DFT results

BePbZn₆S₈ (beryllium lead zinc sulfide) (space group Cm), Be_{Zn}⁰ defect (site 3 of 6), 32-atom cell, from the pure elements by GAM (remark: doubtful: it includes the strain energy of another functional's geometry) => defect formation energy 0.4 eV
La2Pd4As3Te (space group P-4m2), neutral As vacancy (5-fold site), 30-atom cell, from the pure elements by hybrid DFT (HSE06) (remark: doubtful: it includes the strain energy of another functional's geometry) => defect formation energy 2.7 eV
MgZr2Ti (space group P4/mmm), neutral Ti interstitial, 36-atom cell, from the pure elements by DFT (PBEsol) => defect formation energy 2.1 eV
InSbSeTe₂, Vac_{Se}⁰ defect in a sheet, 35-atom cell, from the pure elements by PET-OMat-S (machine-learned potential) => defect formation energy 1.4 eV
Nb2Ni3Si (space group P63/mmc), neutral Si vacancy, 36-atom cell, from the pure elements by MACE-MPA-0 (machine-learned potential) => defect formation energy 3.7 eV
Y-Ir-Zn compound Y₂Ir₃Zn (space group R3̄m), Vac_{Ir}⁰ defect, 24-atom cell, from the pure elements by DFT (LDA) (remark: doubtful: it includes the strain energy of another functional's geometry) => defect formation energy 2.4 eV
Ge₃Si₄ (space group I4̄m2), Vac_{Si}⁰ defect (site 2 of 4), 28-atom cell, Ge-rich by hybrid DFT (HSE06) (remark: doubtful: it includes the strain energy of another functional's geometry) => defect formation energy 3.6 eV
YLuF₆ (yttrium lutetium fluoride) (space group Fm3̄m), Yᵢ⁰ defect, 32-atom cell, from the pure elements by optB86b-vdW (remark: doubtful: it includes the strain energy of another functional's geometry) => defect formation energy 2.6 eV